Computed values

Formula; System; Method; Remark; Result
amorphous indium zinc oxide with an atomic In:Zn ratio of 2:1; "Zn atom (bonded to 4 O; 3.88 Å from the defect) at interstitial H (charge +1; as a hydroxyl; nearest metals In at 2.6 Å, In at 2.7 Å, In at 3.0 Å, In at 3.1 Å and In at 3.1 Å)"; r²SCAN; "not checked against measurements; a learned potential made the glass; includes a lasting rearrangement of the glass; without the cell's charged background, about 0.2 eV higher per unit of positive charge; with the core hole its sign may differ"; "Zn 1s binding energy shift in the initial-state approximation, relative to the Zn mean in the pristine film -0.03 eV; initial-state chemical shift of the Zn 1s XPS binding energy from the same atom's defect-free value -0.04 eV"
amorphous indium zinc oxide with an atomic In:Zn ratio of 1:2; "In atom (bonded to 6 O; 2.60 Å from the defect) at an O vacancy holding two H (charge +2; as one H on metal and a hydroxyl; the missing O was bonded to 2 In and 2 Zn; nearest metals In at 2.1 Å, Zn at 2.1 Å, Zn at 2.4 Å, In at 2.8 Å and Zn at 3.0 Å)"; r²SCAN; "not checked against measurements; a learned potential made the glass; without the cell's charged background, about 0.2 eV higher per unit of positive charge; with the core hole its sign may differ"; "In 1s binding energy shift in the initial-state approximation, relative to the In mean in the pristine film -0.01 eV; initial-state chemical shift of the In 1s XPS binding energy from the same atom's defect-free value 0.05 eV"